platinum-doped penta-PdSe2 monolayer, platinum on the palladium site, free-standing by dielectric-dependent range-separated hybrid r2SCAN => most stable charge with Fermi level in mid gap 0.00 e, only stable charge 0.00 e